H2 adsorbed on a full inhibitor layer of benzenethiol (bound by PhSH + OH* → C6H5S* + H2O; 2.7 per nm²) on OH-terminated amorphous Al2O3 (7.2 OH nm⁻²) (in-plane cell area 1.11 nm², pressure of the gas 10 Pa) was studied in transition-state theory on r2SCAN+rVV10 (remark: this method missed its lab check on layers' densities and losses; includes a surface proton's move; one patch of a glass that a learned potential made; the reference surface relaxed to a lower form; the slab has a lower form), where its log10 of the equilibrium fractional coverage by the intact molecule, ignoring reactions (250 °C) equals -8.9.

Within transition-state theory on optB88-vdW//r2SCAN+rVV10, tricarbonyl(1,3-cyclohexadiene)ruthenium adsorbed on amorphous Si3N4 with 4.3×10¹⁴ cm⁻² NH2 and 4.3×10¹⁴ cm⁻² NH (in-plane cell area 1.16 nm², pressure of the gas 10 Pa) (remark: not checked against measurements; one patch of a glass that a learned potential made; the slab has a lower form) is found to have a log10 of the equilibrium fractional coverage by the intact molecule, ignoring reactions (250 °C) of -5.8.

Within transition-state theory on ωB97M-V//r2SCAN+rVV10, SiHCl3 adsorbed on dried a-SiO2 with strained, exposed Si sites and 1.4 free OH/nm² (in-plane cell area 1.45 nm², pressure of the gas 10 Pa) (remark: not checked against measurements; one patch of a glass that a learned potential made; the slab has a lower form) is found to have a log10 of the equilibrium fractional coverage by the intact molecule, ignoring reactions (250 °C) of -6.7.

RuO4 adsorbed on a full inhibitor layer of butylamine (bound by BuNH2 → C4H10N* + ½ H2; 2.5 per nm²) on clean Ru(0001) surface (in-plane cell area 1.57 nm², pressure of the gas 10 Pa) was studied in transition-state theory on optB88-vdW//r2SCAN+rVV10 (remark: not checked against measurements; with estimated vibrations), where its log10 of the equilibrium fractional coverage by the intact molecule, ignoring reactions (250 °C) equals 0.0.

(cyclopentadienyl)tris(dimethylamido)hafnium adsorbed on a full inhibitor layer of trichloro(propyl)silane (bound by Si(nPr)Cl3 + H* → SiC3H7Cl2* + HCl; 2.5 per nm²) on amorphous HfO2 with 6.7 OH per nm² (1.19 nm² cell, gas at 10 Pa) was studied in transition-state theory on optB88-vdW//r2SCAN+rVV10 (remark: not checked against measurements; one patch of a glass that a learned potential made; with estimated vibrations), where its log10 of the equilibrium fractional coverage by the intact molecule, ignoring reactions (250 °C) equals -5.7.

Within transition-state theory on rev-vdW-DF2//r2SCAN+rVV10, MoOCl4 adsorbed on a full inhibitor layer of (dimethylamino)trimethylsilane (bound by SiMe3(NMe2) → SiC5H14N* + ½ H2; 2.0 per nm²), less one molecule per cell, on bare W(110) (1.48 nm² cell, gas at 10 Pa) (remark: not checked against measurements; with estimated vibrations) is found to have a log10 of the equilibrium fractional coverage by the intact molecule, ignoring reactions (400 °C) of 0.0.

Within transition-state theory on optB88-vdW//r2SCAN+rVV10, MoCl5 adsorbed on a full inhibitor layer of pinacolborane (bound by HBpin → BC6H12O2* + ½ H2; 2.6 per nm²) on clean Mo(110) surface (in-plane cell area 1.54 nm², pressure of the gas 10 Pa) (remark: not checked against measurements; each molecule is taken to wait as the bound ion; the adsorbed precursor is ionized, so this holds only at about one per cell; with estimated vibrations) is found to have a log10 of the equilibrium fractional coverage by the intact molecule, ignoring reactions (400 °C) of 0.0.